Computed values

Al(CH$_{3}$)$_{2}$ on Al-terminated RuAl(100) with 2.5 acac nm⁻² preadsorbed, 1.61 nm² cell, acac: acetylacetonate; rev-vdW-DF2 (remark: this method missed its lab check on clean surfaces); energy of formation from Al(s), CH$_{4}$(g) and H$_{2}$(g) 0.56 eV
the reaction CF* → C* + F* on Ru(0001) precovered with 3.9 CN per nm², 1.02 nm² cell; r2SCAN+rVV10//rev-vdW-DF2 (remark: not checked against measurements); ΔE$_{r}$ (each adsorbed species calculated separately) 0.02 eV
(111) facet of CdF$_{2}$, reaction Cd(NMe2)* + F* + HNMe2(g) → Cd(NMe2)2* + HF(g) at a top Cd atom (originally bonded to 7 F), surface unit cell of 1.50 nm²; RPBE//r2SCAN+rVV10 (remark: not checked against measurements; a state may be metastable); reaction energy for uptake of the ligand 1.61 eV
gaseous MgMe(NH2), name: amido(methyl)magnesium; binary-encounter-Bethe (BEB) theory on G0W0 levels//ωB97X-D3(BJ) (remark: not checked against measurements); electron-impact TICS at 70 eV 9.52 Å²; electron-impact TICS at 100 eV 9.00 Å²; electron-impact TICS at 200 eV 6.87 Å²; electron-impact TICS at 500 eV 3.91 Å²; electron-impact TICS at 1000 eV 2.34 Å²
the reaction SiH3CH3* → SiH2CH3* + H* on Ru/Si-terminated CsCl-type RuSi(110) precovered with 3.1 PF3 per nm², 0.97 nm² cell; optB88-vdW//rev-vdW-DF2 (remark: not checked against measurements; it may split as it lands); ΔE$_{r}$ (each adsorbed species calculated separately) -0.17 eV
a-InZnO (In:Zn = 1:5), O atom (neighbours Zn at 1.97 Å (which has 4 O), Zn at 2.01 Å (4 O), Zn at 2.01 Å (4 O), Zn at 2.10 Å (4 O); 2.02 Å from the defect) at an O vacancy (charge +2; the missing O was bonded to 4 Zn; nearest metals Zn at 1.9 Å, Zn at 2.0 Å, Zn at 2.1 Å, Zn at 2.9 Å and Zn at 3.3 Å), convolved with a 1 eV broadening function, energies calibrated on the observed peak of ZnO; LAK with a full core hole on r2SCAN geometries (remark: such values missed their lab check; a learned potential made the glass); O K-edge absorption onset at a cross section of 0.25 Mb 531.85 eV; intensity-weighted mean energy of the O K-edge absorption (528–548 eV) 538.37 eV; photon energy of the 1st of 2 absorption maxima at the oxygen K edge 534.5 eV; energy of the 2nd of 2 peaks in the O K-edge XANES 547.2 eV
bare rutile TiO2(110), surface Ti atom (bonded to 5 O, and to C of the adsorbate; 0.9 Å below the adsorbate-free surface's top heavy atom) beside the adsorbed product of the step AlMe3 → AlMe2* + Me*, coverage 0.87 per nm²; r2SCAN+rVV10 (remark: the product may have lower forms); length of the shortest titanium–oxygen bond 1.94 angstrom; longest Ti–O bond length 2.40 angstrom; Ti–C bond length to the adsorbate 2.06 angstrom
ferroelectric LiTaO$_{3}$ (space group R3c), Gd substituting for Ta, Δμ$_{i}$ = 0 for all elements, relative to the elemental phases; rev-vdW-DF2 with HSE06 band edges (remark: the guest's 4f shell is frozen; not checked against measurements); midgap formation energy 2.05 eV; favored charge state for the Fermi level at the gap center -2 e
zincblende ZnS, pair made of H at an interstitial site and a S vacancy defect, charge -1, C2v symmetry, local vibrational mode: the 2nd highest of 3, a bend or wag of H across its bonds to Zn and Zn; r2SCAN meta-GGA (remark: the cell may be too small); ν$_{harm}$ 667 cm⁻¹; harmonic mode frequency ω (64-site supercell, Brillouin zone sampled at one point) 659 cm⁻¹; harmonic frequency with the defect's H replaced by D 478 cm⁻¹
Ru$_{2}$Si (space group Pnma), freestanding nanowire (growth direction [100], diameter 0.61 nm), 12 atoms per unit cell, composition Ru$_{8}$Si$_{4}$; RPBE on rescaled r2SCAN geometries (remark: not checked against measurements); energy per atom relative to the bulk crystal at 0 K 1.272 eV per atom; effective surface energy γ$_{eff}$ at 0 K (excess energy per nominal area) 2.35 J m-2
diamond cubic Si (space group Fd-3m), pair made of Sn on a lattice site and Al on a lattice site, net magnetization 1 μB (q = 0), 0 μB (q = -1); HSE06 hybrid DFT (remark: the pair isn't bound at some charges; from an extrapolated curve; such values missed their lab check); lattice relaxation energy in charge state 0, starting from the relaxed structure of charge state -1 0.11 eV; Huang–Rhys factor S for relaxation in charge state 0 from the geometry of charge state -1 4.8
O*-assisted conversion of Rh(acac)2* to Rh(CH$_{3}$C(O)CHC(CH$_{2}$)O)(acac)* + OH* on Rh(100), acac: acetylacetonate; rev-vdW-DF2 (remark: this method missed its lab check); barrier height from the separately adsorbed reactants 0.76 eV
anti-aligned bilayer MgCl$_{2}$ under interlayer sliding (initial stacking AbC AcB, final stacking AbC BaC), stacking listed bottom to top, anions in uppercase; optB86b-vdW (remark: not checked against measurements); line energy of a shear domain wall in the Frenkel-Kontorova model 0.414 eV/nm; E$_{DW}$ (tensile wall, FK model) 0.667 eV/nm; domain wall (DW) width (tensile type, Frenkel-Kontorova estimate) 5.74 nm
individual Mn atom on the (111) surface of Au; transition-state theory on PBEsol with r2SCAN+rVV10's prefactor (remark: the same calculation in r2SCAN+rVV10 missed its lab check on barriers; the prefactor is assumed, and may be tenfold off); rate constant k$_{ex}$(25 °C) per path for exchange with a surface atom 0.77 s⁻¹; rate constant k$_{ex}$(100 °C) per path for exchange with a surface atom 250 s⁻¹; rate constant k$_{ex}$(250 °C) per path for exchange with a surface atom 180000 s⁻¹; rate constant k$_{ex}$(400 °C) per path for exchange with a surface atom 7e+06 s⁻¹
a-InGaO (In:Ga = 1:5), Ga atom (with a share of the trapped electrons; neighbours O at 1.92, 1.92 and 1.97 Å; nearest metal Ga at 2.50 Å; 1.87 Å from the defect) at an O vacancy (charge 0; the missing O was bonded to 4 Ga; nearest metals Ga at 1.9 Å, Ga at 1.9 Å, Ga at 2.4 Å, Ga at 2.8 Å and Ga at 3.1 Å); HSE06 ΔSCF on r2SCAN geometries (remark: not checked against measurements; a learned potential made the glass; includes a lasting rearrangement of the glass); ΔE$_{B}$(Ga 2p) with respect to the pristine-film Ga average -0.66 eV
the second intermediate in the aqueous cleavage of the Si-O bond of SiF3-OZr(OH)3 (a cluster model of a silicate of Zr) by water, 3 further explicit waters, in pure water, associative path; at this point: adduct; B3LYP-D4/C-PCM; length of the Si–O bond to the leaving group 1.698 angstrom
F-43m AlSb containing 2.7×10²⁰ cm⁻³ of O_Sb defects (1.56% of Sb sites), periodic array of neutral dopants, undoped r2SCAN+rVV10 lattice, site symmetry 3m, no SOC; LAK on r2SCAN geometries (remark: not checked against measurements); computed average energy above E$_{v}$ of the dopant-induced gap band in the minority-spin channel 1.13 eV; computed lowest energy of the in-gap impurity band in the minority-spin channel with respect to the valence band edge 0.77 eV; computed height of the minority-spin in-gap dopant band top above the VB edge 1.28 eV; occupancy of the minority-spin in-gap impurity band 0.0 %; O contribution to the minority-spin impurity band in the band gap 8 %; proportion of the impurity-induced minority-spin gap states on the oxygen atom's nearest neighbours 24 %
monoclinic HfO2 (space group P21/c), Lu on Hf's site next to S on O's site, charge 0, spin 1/2, on the O site with 3 Hf at a mean 2.08 Å, about C1 symmetry; DD-PBE0 on HSE06 geometries (remark: this charge is never the stable one); total net spin on hafnium atoms 0.00 electrons; total net spin on lutetium atoms 0.02 electrons; total net spin on oxygen atoms 0.42 electrons; total net spin on sulfur atoms 0.56 electrons
Al (space group Fm-3m), He at an interstitial site, ground-state configuration, He in 6-fold Al coordination, gaseous He as reservoir; r2SCAN meta-GGA (remark: not checked against measurements); solution energy E$_{sol}$ excluding zero-point energy 3.83 eV; E$_{sol}$ (with ZPE) 3.92 eV
hydroxylated (101) face of α-cristobalite SiO$_{2}$ with 4.9 OH nm⁻² present as single silanols, band of the O-H stretch of OH bonded to Si (one mode per cell) at the reacting site before the step O-SiMe3* + MoO2Cl2 → O-MoO2Cl* + SiMe3Cl (earlier: SiMe3(NMe2) binds at O-H and loses NMe2 as HNMe2), 1.6 nm² supercell; rev-vdW-DF2 (remark: such values missed their lab check in r2SCAN+rVV10); ν̃_harm 3653 cm⁻¹
N on O's site near the interface of amorphous SiO2 on amorphous InGaZnO4, 6.5 Å into the amorphous InGaZnO4 from interface 1, at a site bonded to 1 Ga + 1 In + 1 Zn; HSE06 hybrid DFT (remark: one site in one model; this method missed its lab check); 14N isotropic hyperfine interaction at the main spin-bearing atom, charge state 0 28.5 MHz
reactant complex of the gas-phase protolysis Cu(dmap)2 + HN(CH3)2 → Cu(N(CH3)2)(dmap) + Hdmap, doublet; Hdmap: 1-dimethylamino-2-propanol, dmap: 1-dimethylamino-2-propoxide; ωB97M-V//ωB97X-D3(BJ) (remark: not checked against measurements); relative enthalpy at 298 K (vs. separated reactants) -36.0 kJ/mol
amorphous In-Ga-Zn oxide (In:Ga:Zn = 3:2:1), H atom (of a hydroxyl; nearest O at 0.992 and 1.65 Å; its O has Zn at 2.01 Å (which has 4 O), Ga at 2.03 Å (5 O), Zn at 2.12 Å (4 O)) at interstitial H (charge +1; as a hydroxyl; nearest metals Ga at 2.4 Å, Zn at 2.4 Å, Zn at 2.6 Å, In at 2.6 Å and In at 2.7 Å); HSE06 on r2SCAN geometries (remark: such values missed their lab check, which had only other elements; a learned potential made the glass); ²H quadrupolar coupling constant (C_Q) 0.205 MHz; asymmetry parameter of the nuclear quadrupole interaction 0.06
hydroxyl-covered (0001) face of alpha-Al$_{2}$O$_{3}$ with 15.3 bridged OH groups/nm², band of the antisymmetric deformation of CH3 bonded to O (mixed with the umbrella of CH3 bonded to O; 4 modes per cell) at the reacting site after the step O-H* + SiPh(OMe)3 → O-SiPh(OMe)2* + MeOH, 1.4 nm² supercell; r2SCAN+rVV10 (remark: not checked against measurements; the product may have lower forms); integrated IR absorption intensity per cell, polarised along the surface normal 4.1 km/mol
zinc-blende CdTe (space group F-43m), Sb on Cd's site; r2SCAN+rVV10; number of unpaired electrons (q = +2) 1; number of unpaired electrons (q = +1) 0.0; number of unpaired electrons (q = 0) 1; m$_{loc}$(Sb), q = +2, PAW-sphere projection 0.06 Bohr magnetons
interstitial H in amorphous In-Y-O with an In/Y atomic ratio of 5/1, E$_{F}$ at the CBM, referenced to ½H$_{2}$; r2SCAN meta-GGA (remark: a learned potential made the glass; not checked against measurements; some of its traps are shallow in r2SCAN, and may ionise in a larger cell); formation energy spread (1σ) over sites at charge -1 0.33 eV
gas-phase proton-transfer reaction TiClI$_{3}$ + HCl → TiCl$_{2}$I$_{2}$ + HI; ωB97X-D3(BJ); entropy of reaction at 298 K and 1 bar 9.1 J/(mol K); change in zero-point energy on reaction -2.0 kJ/mol
clean TaC(100) surface with an adsorbed Al_6 cluster, no chemical reaction with the support; r2SCAN+rVV10 (remark: this method missed its lab check); heaped or upright minus flat-lying energy difference 0.08 eV
reaction Ti(N(CH3)2)2Cl2(g) + 3 SiH3Cl(g) → TiSi2(s) + 2 CH3NCH2(g) + SiCl2(g) + 4 H2(g) + 3 HCl(g); ωB97M-V with measured sublimation enthalpies and rev-vdW-DF2's formation energy of the solid (remark: this method missed its lab check); 298 K reaction enthalpy 5.15 eV
initially bare Ag(111), after adsorbing 13.9 Br per nm², reaction Br(g) → Br(surface), 0.86 nm² cell; r2SCAN+rVV10 (remark: this method missed its lab check; a rebuilt layer, which a real surface needn't reach); average reaction energy from zero to this coverage -2.51 eV
WO$_{3}$ in the amorphous state, reaction W-O + H2O → W-OH + H-O of one molecule with one W-O bond, scissile bond of 1.84 Å chosen to give a low-energy product, attacked W center 4-fold coordinated by O, departing O 2-fold by W with a bond angle of 122°; r2SCAN+rVV10 (remark: barely checked against measurements; a learned potential made the glass; other bonds change too; its cells are open ones, with large voids; probably about 0.2 eV too low, to judge by coupled cluster on molecules; the search is unsure in glasses with a metal); transition state energy E$_{TS}$ (referenced to the free gas and pristine glass) -0.05 eV; activation energy relative to the molecule's lowest-energy state next to the bond 0.54 eV
cubic InP (space group F-43m), Ga substituting for P, charge 0, spin 1, about C3v symmetry, nucleus: P with 4 In at 2.56 to 2.57 Å, 4.18 Å from the atom with the most spin, mean of 6 alike; HSE06 hybrid DFT (remark: the ground state is unsure; the isotropic part lacks core polarization); smallest-magnitude principal value of the ³¹P hyperfine tensor 22.6 MHz; median-magnitude eigenvalue of A(³¹P) 23.4 MHz; largest-magnitude principal value of the ³¹P hyperfine tensor 59.9 MHz